First-principles data

compound	space group	functional	remark	ΔH_mix relative to KLaS2 (R-3m) and CsLaS2 (R-3m) [meV/atom]
CsK2La3S6	C2/m	B3LYP	doubtful: it includes the strain energy of another functional's geometry	15.19